DFT results

Nb$_2$O$_5$ with an amorphous structure, one He atom, most stable site in a single supercell, center 2.78 Å from the nearest unperturbed host atom, shortest guest–host distance d(He–O) = 2.81 Å by PBE0-D3(BJ) on r2SCAN+rVV10 geometries (remark: not checked against measurements; a learned potential made the glass) → insertion energy (from the gas phase, negative when bound) -0.02 eV
densified glassy SiO$_2$, one CO molecule, most stable site in a single supercell, center 2.42 Å from the nearest unperturbed host atom, shortest guest–host distance d(C–O) = 2.60 Å by r2SCAN+rVV10 (remark: not checked against measurements; the glass is a bond-switching model) → insertion energy (from the gas phase, negative when bound) 0.22 eV, ZPE correction to E$_{sol}$ 0.05 eV